Simulation summary

formula, case, method, remark, result
bilayer of MoSSe (Se-Mo-S from the bottom) on MoSSe (S-Mo-Se from the bottom) midway between AbA BaB and AbA CbC stacking, "sites lettered from the bottom, anions in capitals", HSE06-D3(BJ) on r2SCAN+rVV10 geometries, "not checked against measurements; sensitive to the layer spacing, which this method didn't relax", E − E(AbA BaB) 41.11 meV per unit cell
bilayer of WSSe (Se-W-S from the bottom) on WSe2 in AbA AcA stacking, "sites lettered from the bottom, anions in capitals, strained to a common lattice", rev-vdW-DF2, not checked against measurements; sensitive to the choice of valence shells, E − E(AbA BaB) 72.97 meV per unit cell; interlayer gap Δz between the interfacial atomic planes 3.764 Å